Simulation summary

Crystal  Space group  Case  Method  Remark  Result
GeS$_2$Sc$_3$(11-20) surface  #164  7.4 Å thick film  SG4  -  work function 3.57 eV
ScCu2O4  I41/a  neutral Sc vacancy, 28-atom cell  hybrid DFT (HSE06)  -  density of states within about 0.4 eV of the Fermi level 0.083 states/eV per atom; spin polarisation near the Fermi level 84.85 %; net spin moment of the cell 1 μB; largest spin moment on one atom 0.344 μB
Sc5Al3  P4/mmm  (110) surface, 8.8 Å film  PET-OMAD-S (machine-learned potential)  -  surface energy 1.25 J/m2
ordered Hg$_{0.4}$Zn$_{0.6}$S$_{0.4}$Te$_{0.6}$(0 1 0) surface  #44  4.2 Å thick film  hybrid DFT (HSE06)  -  electron affinity 3.29 eV
Cu$_2$Hf$_3$Zn$_3$  #189  -  r2SCAN+SOC  -  density of states within about 0.4 eV of the Fermi level 0.738 states/eV per atom
BiLaY  #129  neutral La monovacancy, cell size N$_{atoms}$ = 24  r2SCAN+D3(BJ)  -  density of states within about 0.4 eV of the Fermi level 0.961 states/eV per atom
CaMg$_3$Zn$_8$  #8  -  HISS  -  density of states within about 0.4 eV of the Fermi level 0.250 states/eV per atom
CaHgSn(10-10) surface  #186  12.5 Å thick film  BEEF-vdW  doubtful: it includes the strain energy of another functional's geometry  surface energy 0.74 J/m2
ordered HgS$_{0.5}$Se$_{0.5}$  #122  As atom occupying a Se lattice site, 1 out of 10  AM05  doubtful: it includes the strain energy of another functional's geometry  substitution energy 1.24 eV
Pd$_2$SnU$_2$(1 0 0) surface  #127  7.4 Å thick film  DFT (PBEsol)  -  density of states within about 0.2 eV of the Fermi level 2.910 states/eV per atom; spin polarisation near the Fermi level 71.36 %; largest spin moment on one atom 2.585 μB
Pt7Ga2Sn  I4/mmm  (100) surface, 4.0 Å film  PET-MAD-S 1.6 (machine-learned potential)  -  surface energy 1.62 J/m2
Co$_2$Fe$_3$Pt$_5$  #10  -  DFT (PBEsol)  -  net magnetic moment 1.43 μB/atom